First-principles data

Crystal, Symmetry, System, Method, Remark, Result
RbBaTa2Nb3O9, P4mm, (001) surface, r2SCAN, -, adsorption energy of H by r2SCAN 0.12 eV; adsorption energy of S by r2SCAN -1.02 eV; adsorption energy of H less that of S by r2SCAN 1.14 eV
rhombohedral CuZnTe2, #160, slab: large, r2SCAN, −0.30 eV on another face, adsorption energy of H by r2SCAN 0.19 eV
gamma''-NbNi3(1 1 2) surface, #139, slab: large, r2SCAN, -, adsorption energy of H by r2SCAN -0.80 eV; adsorption energy of N by r2SCAN -0.80 eV; adsorption energy of H less that of N by r2SCAN 0.00 eV
tetragonal Pt3Ge(1 0 1) surface, #140, -, r2SCAN, -, adsorption energy of H by r2SCAN -0.61 eV; adsorption energy of CH3 by r2SCAN 0.33 eV; adsorption energy of H less that of CH3 by r2SCAN -0.94 eV
rhombohedral Ti2CN(10-14) surface, #166, slab: large, r2SCAN, -, adsorption energy of H by r2SCAN 0.09 eV
hexagonal NaLuPt6Ag2B2(0001) surface, #191, slab: large, r2SCAN, -, adsorption energy of H by r2SCAN -0.39 eV; adsorption energy of S by r2SCAN -1.27 eV; adsorption energy of H less that of S by r2SCAN 0.88 eV
CuAg3Zn2, C2/m, "(11-2) surface, slab: large", r2SCAN, -, adsorption energy of H by r2SCAN -0.08 eV; adsorption energy of CO by r2SCAN -0.76 eV; adsorption energy of H less that of CO by r2SCAN 0.68 eV
YNi7O12, Im-3, (110) surface, r2SCAN, -, adsorption energy of H by r2SCAN -1.88 eV; adsorption energy of S by r2SCAN -0.42 eV; adsorption energy of H less that of S by r2SCAN -1.46 eV
tetragonal TiNbReHg(0 0 1) surface, #129, slab: large, r2SCAN, -, adsorption energy of H by r2SCAN 0.57 eV
hexagonal Ni18SiSb17(10-10) surface, #189, slab: large, r2SCAN, -, adsorption energy of H by r2SCAN -0.41 eV; adsorption energy of S by r2SCAN -1.05 eV; adsorption energy of H less that of S by r2SCAN 0.64 eV
TiGeSb, P4/nmm, "(001) surface, slab: large", r2SCAN, -, adsorption energy of H by r2SCAN -0.09 eV; adsorption energy of CH3 by r2SCAN 0.40 eV; adsorption energy of H less that of CH3 by r2SCAN -0.49 eV
tetragonal LiMnAl2(0 0 1) surface, #123, slab: large, r2SCAN, -, adsorption energy of H by r2SCAN -0.45 eV; adsorption energy of N by r2SCAN -1.24 eV; adsorption energy of H less that of N by r2SCAN 0.79 eV
hexagonal Pd6Ge2S(11-21) surface, #189, -, r2SCAN, -, adsorption energy of H by r2SCAN -0.31 eV
Sc2Ti3CN4, Cmcm, "(010) surface, slab: large", r2SCAN, -, adsorption energy of H by r2SCAN 0.39 eV
tetragonal ScTi3C3N(0 0 1) surface, #129, slab: large, r2SCAN, -, adsorption energy of H by r2SCAN -0.29 eV
monoclinic La3Ir2O(1 1 0) surface, #15, -, r2SCAN, -, adsorption energy of H by r2SCAN -0.90 eV; adsorption energy of CO by r2SCAN -2.26 eV; adsorption energy of H less that of CO by r2SCAN 1.35 eV
orthorhombic Rh2SiAs(1 0 1) surface, #31, slab: large, r2SCAN, -, adsorption energy of H by r2SCAN -0.63 eV; adsorption energy of S by r2SCAN -0.94 eV; adsorption energy of H less that of S by r2SCAN 0.31 eV
tetragonal ordered CuTe0.75S0.25, #121, slab: large, r2SCAN, -, adsorption energy of H by r2SCAN -0.11 eV; adsorption energy of OOH by r2SCAN 4.18 eV; adsorption energy of H less that of OOH by r2SCAN -4.29 eV
trigonal Pt2Cu(0001) surface, #164, slab: large, r2SCAN, -, adsorption energy of H by r2SCAN -0.38 eV; adsorption energy of OOH by r2SCAN 4.30 eV; adsorption energy of H less that of OOH by r2SCAN -4.69 eV
Pt5GaAs, P4/mmm, (001) surface, r2SCAN, -, adsorption energy of H by r2SCAN -0.59 eV
tetragonal CuTl2Pb2(0 0 1) surface, #100, slab: large, r2SCAN, -, adsorption energy of H by r2SCAN 0.49 eV
orthorhombic YNiSi3(1 3 1) surface, #65, slab: large, r2SCAN, -, adsorption energy of H by r2SCAN -0.28 eV; adsorption energy of S by r2SCAN -2.21 eV; adsorption energy of H less that of S by r2SCAN 1.92 eV
tetragonal WNi6Ge(1 1 2) surface, #123, slab: large, r2SCAN, -, adsorption energy of H by r2SCAN -0.96 eV; adsorption energy of Cl by r2SCAN -1.73 eV; adsorption energy of H less that of Cl by r2SCAN 0.77 eV
orthorhombic Pd5CuSn2, #55, slab: large, r2SCAN, -, adsorption energy of H by r2SCAN -0.52 eV; adsorption energy of S by r2SCAN -0.82 eV; adsorption energy of H less that of S by r2SCAN 0.30 eV
hexagonal Hf8Ti16TlC16S12(0001) surface, #187, slab: large, r2SCAN, -, adsorption energy of H by r2SCAN -0.13 eV
Ba6ZnSnO2, Pmma, (010) surface, r2SCAN, -, adsorption energy of H by r2SCAN -0.98 eV; adsorption energy of NH2 by r2SCAN -1.35 eV; adsorption energy of H less that of NH2 by r2SCAN 0.37 eV
orthorhombic CrTi2N3(0 0 1) surface, #71, slab: large, r2SCAN, -, adsorption energy of H by r2SCAN 0.08 eV
tetragonal TiVSb4(1 1 0) surface, #124, slab: large, r2SCAN, -, adsorption energy of H by r2SCAN -0.49 eV; adsorption energy of N by r2SCAN -1.01 eV; adsorption energy of H less that of N by r2SCAN 0.52 eV
trigonal Ti17Ta3PtAu11C16(0001) surface, #164, slab: large, r2SCAN, -, adsorption energy of H by r2SCAN -0.55 eV; adsorption energy of OH by r2SCAN 0.39 eV; adsorption energy of H less that of OH by r2SCAN -0.93 eV
monoclinic Ni6Ir15Pt4Ga2(0 0 1) surface, #12, slab: large, r2SCAN, -, adsorption energy of H by r2SCAN -0.24 eV; adsorption energy of O by r2SCAN 1.27 eV; adsorption energy of H less that of O by r2SCAN -1.52 eV
monoclinic MoFe17NiAs10(0 1 0) surface, #3, slab: large, r2SCAN, -, adsorption energy of H by r2SCAN -0.47 eV; adsorption energy of S by r2SCAN -0.82 eV; adsorption energy of H less that of S by r2SCAN 0.35 eV
orthorhombic CsRuIrGeAs(0 0 1) surface, #44, slab: large, r2SCAN, -, adsorption energy of H by r2SCAN -0.36 eV; adsorption energy of CO by r2SCAN -1.28 eV; adsorption energy of H less that of CO by r2SCAN 0.92 eV